Simulation summary

We ran DFT-r2SCAN on the (100) surface of Fr2AgAuCl6 [I4/mmm] (7.2 Å film) and found that its VBM depth below vacuum is 6.51 eV.

We ran HSE06+D3 on a 2D form of ordered Hf$_{0.75}$Ti$_{0.25}$Se$_2$ [R$\bar{3}$m, rhombohedral] (N = 2 layers) and found that its VBM depth below vacuum is 5.91 eV.

We ran BLYP on a 2D form of As$_2$O$_3$ and found that its VBM depth below vacuum is 5.85 eV.

We ran DFT-PBEsol on the (001) surface of wolframite-type InVO$_4$ [P2/c, monoclinic] (4.9 Å thick layer) and found that its VBM depth below vacuum is 8.08 eV.

We ran DFT (LDA) on the (11$\bar{2}$0) surface of CaZrNi$_2$Sb$_2$ [R3m, rhombohedral] (6.5 Å thick layer) and found that its VBM depth below vacuum is 4.13 eV.

When the (001) surface of KNO$_2$ [P2$_1$/c, monoclinic] (16.8 Å thick layer) is calculated with DFT-PBEsol, the VBM depth below vacuum is 5.12 eV.

We ran DFT-HSE06 on the (001) surface of perovskite NaFeF$_3$ (8.1 Å thick layer) and found that its VBM depth below vacuum is 5.25 eV.

When the (010) surface of CdHg$_2$S$_3$ [Imm2, orthorhombic] (12.4 Å thick layer) is calculated with DFT-PBEsol, the VBM depth below vacuum is 5.76 eV.